PET-OMAD-S (machine-learned potential) run on Al7As6GaSb2 (Pm) finished: bulk elastic modulus = 62 GPa
MS1 run on Li3NbO4 (trilithium niobate) (I-42m) finished: average electron effective mass = 2.85 mₑ
PBEsol run on FeCuGa2 (P4/mmm) finished: average DOS within approximately ±0.2 eV of the Fermi level = 0.556 states/eV per atom, average Fermi velocity = 4.127 10⁵ m/s, degree of spin polarisation around E_F = -36.23 %, maximum site-projected spin moment = 1.570 Bohr magnetons, MAE (positive for easy axis) = 0.058 meV per atom, K_MCA (> 0 for an easy axis) = 0.750 MJ/m³
RPA@r2SCAN run on IrScSi3 (I4mm) (remark: doubtful: it includes the strain energy of another functional's geometry) finished: formation enthalpy = -0.54 eV/atom
r2SCAN+rVV10 run on AsB2In2N3 (P3m1) finished: average DOS within approximately ±0.2 eV of the Fermi level = 0.192 states/eV per atom
r2SCAN run on AuBr6Cu (P-3) finished: average DOS within approximately ±0.4 eV of the Fermi level = 0.819 states/eV per atom, ΔE relative to the R-3 configuration = 20.81 meV per atom
HSE06 run on wurtzite zinc monoxide (P6_3mc), biaxial ε_∥ = -1.2%, (10-10) plane finished: computed minimum direct band gap = 2.481 eV, hole effective mass (harmonic mean over directions) = 0.759 mₑ, E_strain = 2.351 meV per atom, avg. in-plane stress (+ = tension) = -2.366 GPa; vs expt.: unstrained ZnO (P63mc): band gap 3.2 eV (bulk), hole mass 0.59 m_e (overall value)
r2SCAN run on Sn4H8N2S2 (C2/c), +1% biaxial strain in the (001) plane finished: hole effective mass (harmonic mean over directions) = 2.569 mₑ
PET-OMAD-S+D3(BJ) (machine-learned potential) run on 87R-carborundum (R3m), biaxial ε_∥ = +0.8%, (0001) plane finished: E_strain = 2.376 meV per atom, avg. in-plane stress (+ = tension) = 4.584 GPa
PBEsol run on Hf2Si5C4Ge3 (R3m), at 1 GPa finished: average DOS within approximately ±0.4 eV of the Fermi level = 0.317 states/eV per atom
rev-vdW-DF2 run on SeTe5Ti3 (P3m1), at the lattice parameters of Zr3SeTe5 finished: average DOS within approximately ±0.2 eV of the Fermi level = 0.595 states/eV per atom
r2SCAN+rVV10 run on K2NiO4Pb (P2/m), FM spin arrangement finished: formation enthalpy = -1.37 eV/atom
MACE-MPA-0 (machine-learned potential) run on RuSi2 (P4/mmm) finished: formation enthalpy = -0.42 eV/atom; vs expt.: RuSi2 (phase not stated): formation enthalpy -16 kcal/mol (298 K)
MACE-MPA-0 (machine-learned potential) run on Ge2O12Y5 (C2/m) finished: polycrystalline shear modulus in the Voigt-Reuss-Hill approximation = 60.73 GPa, VRH Young's modulus = 160.3 GPa, polycrystalline Poisson's ratio ν (Hill average) = 0.320, speed of sound (longitudinal, polycrystalline) = 6.675 km s⁻¹, transverse wave speed c_T in a polycrystalline solid = 3.438 km s⁻¹, Θ_D (elastic) = 483.8 K
rVV10 run on CoC4N2H4I2 (Cmmm) finished: average DOS within approximately ±0.4 eV of the Fermi level = 0.142 states/eV per atom, degree of spin polarisation around E_F = 72.91 %, maximum site-projected spin moment = 0.839 Bohr magnetons
LDA (VWN) run on Mo2ReS4Se2 (P3m1) finished: average DOS within approximately ±0.2 eV of the Fermi level = 0.282 states/eV per atom